Simulation summary

PBEsol ΔSCF on r2SCAN geometries gives a Hf atom (bonded to 7 O at 2.04 to 2.27 Å; bonded to the added O; 3.2 Å into the amorphous HfO2 from the electrode's outer plane) at interstitial O (1.5 Å into the amorphous HfO2 from the electrode's outer plane) in a stack of a-HfO$_{2}$ between two TiN(001) contacts (5.2 extra O/nm²) (remark: atoms' shifts narrowly missed their lab check; one small model of the interface; the stack has a lower, rebuilt form; includes a wider rearrangement of the stack; atoms move off their sites; the oxide's binding energies are probably too high) a Fermi-referenced Hf 4f binding energy of the solid minus the vacuum-referenced value for HfF$_{4}$ gas of -9.08 eV.